Formula, Method, Perpendicular height of iodine measured from the outermost atoms of the clean surface [Å], I off-centering distance [Å], Distance between I and the closest Mo atom [Å], Distance between I and the closest Si atom [Å], Bader charge on I [e], Greatest distance moved by a host atom [Å]
"I-substituted tetragonal MoSi2(112) (Si-terminated, one Si → I, site depth 4.4 Å)", rev-vdW-DF2, -4.26, 0.10, 2.60, 2.76, -0.28, 0.38